Calculations on HfScAsTe$_2$ (R3m, no. 160) with r2SCAN+rVV10 yield a volume of 26.1 Å³ per atom.

With r2SCAN+rVV10, we obtain for Bi$_3$Pd$_2$Sc$_3$ (P3m1, no. 156) a volume of 23.7 Å³ per atom.

Calculations on Zr$_2$Si$_3$Te (Cmcm, no. 63) with phonons alone in r2SCAN, at 300 K yield a mean free path of electrons at 300 K in r2SCAN of 11.8 nm.

Calculations on hexagonal perovskite Nb$_4$Ba$_5$O$_{15}$ with r2SCAN+rVV10 yield a formation energy of -3.28 eV per atom.

Calculations on SnKSb (R3m, no. 160) with r2SCAN+rVV10 yield a hole mass in the heaviest direction of 1.87 mₑ, a holes' distance to the next band at their edge of 0.73 eV, an electrons' least distance to the next band, among the states near their edge of 1.42 eV, a holes' least distance to the next band, among the states near their edge of 0.56 eV, a mean mass of the heavier carrier of 0.34 mₑ and a contrast between the electrons' and the holes' directions of 20.4.

With the Bethe-Salpeter equation (on r2SCAN's bands), we obtain for BaTiGe3O9 (P-6c2) (gap: G0W0) a binding energy of the lowest singlet exciton by the Bethe-Salpeter equation of 1.501 eV, a height of the first bright exciton above the lowest singlet of 49 meV, a separation of the lowest singlet from the first that isn't dark of 49 meV, a total oscillator strength of the first bright exciton of 0.39 per nm³, a best-polarised oscillator strength of the first bright exciton of 1.2 per nm³ and a height of the lowest singlet exciton above the lowest triplet of 225.5 meV.

With HSE06 hybrid DFT, we obtain for sodium yttrium tetrafluoride (NaYF$_4$) (P4/mmm, no. 123) a calculated band gap of 9.21 eV.

With HSE06 hybrid DFT, we obtain for Cd$_2$P$_3$Cl (C2/c, no. 15) a magnetic moment of 0.00 μB per atom.

With r2SCAN meta-GGA, we obtain for Li2VO3 (C2/m) a volume of 8.5 Å³ per atom.

With r2SCAN's bands fitted to HSE06's (with spin-orbit coupling), we obtain for Cu$_3$Li$_2$KAs$_2$ (R$\bar{3}$m, no. 166) (temperature: 600, bands: hse06, doping: 20) a band gap of the bands used, in HSE06 with spin-orbit coupling, negative for an overlap of 0.74 eV.

With HSE06+D3, we obtain for mercury(II) sulfate (HgSO$_4$) (P$\bar{4}$2c, no. 112) a calculated least direct gap of 3.93 eV, a density of 5.20 g/cm³ and an energy above competing phases of 89 meV/atom. In the lab, HgSO4 (orthorhombic, Pmn21) shows a density of 6.47 g/cm³ (298 K).

With r2SCAN+rVV10, we obtain for Pb$_2$Cs$_2$ClF$_5$ (Imm2, no. 44) a formation energy of -2.57 eV per atom.

With PBEsol, quasi-harmonic to first order, we obtain for Ru$_4$YLaB$_4$ (F222, no. 22) a mean linear thermal expansion at 300 K by PBEsol of 5.0 10⁻⁶/K, a mean linear thermal expansion from 300 to 1000 K by PBEsol of 6.0 10⁻⁶/K, a mean Grüneisen parameter at 300 K by PBEsol of 1.16 and a thermal pressure coefficient at 300 K by PBEsol of 2.72 MPa/K.

Calculations on NbS$_2$Cl$_2$ (Cmce, no. 64) with r2SCAN+rVV10 yield a magnetic moment of 0.00 μB per atom.

Calculations on HgAuK$_3$C$_{16}$ (P$\bar{6}$m2, no. 187) with r2SCAN meta-GGA yield a density of 3.63 g/cm³, an energy above competing phases of -8 meV/atom and a states at Fermi level of 0.23 per eV per atom.

With r2SCAN+U, we obtain for LaGaF6 (R-3) (no spin) a volume of 11.7 Å³ per atom.

With r2SCAN meta-GGA, we obtain for ZnRuMg$_2$ (Fm$\bar{3}$m, no. 225) a width of the hyperbolic range of photon energy of 0.00 eV, a chroma C* of 4, a lightness L* of 77, a redness a* of 2, a yellowness b* of 4 and a least plasma energy over polarisations of 5.42 eV.

With r2SCAN meta-GGA, we obtain for LuRa$_2$SbO$_6$ (Fm$\bar{3}$m, no. 225) a hole mass in the heaviest direction of 2.89 mₑ, a holes' distance to the next band at their edge of 0.00 eV, an electrons' least distance to the next band, among the states near their edge of 1.89 eV and a holes' least distance to the next band, among the states near their edge of 0.00 eV.

Calculations on LaLi$_2$Se$_2$I (P$\bar{3}$m1, no. 164) with r2SCAN meta-GGA yield a volume of 26.6 Å³ per atom.

Calculations on GaMgF$_3$ (R3m, no. 160) with r2SCAN+rVV10 yield a formation energy of -2.92 eV per atom.

Calculations on AlLuGeO$_5$ (Pbam, no. 55) with an optimally tuned hybrid (PBE-based, with a spin-orbit correction) yield a calculated excess of the least direct gap over the band gap, by the optimally tuned hybrid of 0.05 eV.

Calculations on NbBa$_2$TlO$_6$ (Fm$\bar{3}$m, no. 225) with r2SCAN meta-GGA yield a volume of 15.0 Å³ per atom.

Calculations on SnIn$_2$Na (P4/mmm, no. 123) with DFT (PBE) yield a volume of 26.5 Å³ per atom.

Calculations on Hg$_2$BOF$_3$ (Cm, no. 8) with r2SCAN+rVV10 yield a density of 7.56 g/cm³ and a cohesive energy of 3.90 eV/atom.